Computed values

Formula & Case & Method & Remark & Result \\
\hline
gaseous Mo(HCOO)Cl3 & - & ωB97M-V//ωB97X-D3(BJ) & - & ground-state spin multiplicity (2S+1) 3 \\
gaseous SnCl(NH2) & name: amidochlorotin & ωB97M-V//ωB97X-D3(BJ) & not checked against measurements & vertical IE 9.69 eV; adiabatic ionization potential 9.04 eV; vertical electron affinity (VEA) 0.45 eV; adiabatic electron affinity (AEA) 0.84 eV; VDE (anion) 1.42 eV \\
amorphous WO3 with 4.1 OH per nm² (a model of tungsten's native oxide) & reaction O-H* + Hf(NMe2)4 → O-Hf(NMe2)3* + HNMe2 (with further changes of bonds; Hf(NMe2)4 = tetrakis(dimethylamido)hafnium), 1.46 nm² cell, gas at 10 Pa & transition-state theory on rev-vdW-DF2//r²SCAN+rVV10 & this method missed its lab check on sticking probabilities; an upper limit; from a constrained structure, not a true saddle; includes a surface proton's move; one patch of a glass that a learned potential made; other bonds change too; with estimated vibrations & log10 of the net rate per site in s⁻¹ at 150 °C, ignoring competing reactions 3.6; log10 of the net rate per site in s⁻¹ at 250 °C, ignoring competing reactions 2.2; log10 of the net rate per site in s⁻¹ at 350 °C, ignoring competing reactions 0.9; log10 of the net rate per site in s⁻¹ at 450 °C, ignoring competing reactions 0.1 \\
amorphous In-Ga oxide (In:Ga = 3:1) & O atom (bonded to 2 In and 1 Ga; 3.16 Å from the defect) at an O vacancy holding two H (charge +2; as one H on metal and a hydroxyl; the missing O was bonded to 3 In; nearest metals In at 1.8 Å, In at 2.2 Å, In at 2.3 Å, In at 3.7 Å and In at 3.7 Å) & LAK on r²SCAN geometries & such values missed their lab check; a learned potential made the glass & ¹⁷O NMR quadrupolar coupling parameter C_Q 4.46 MHz \\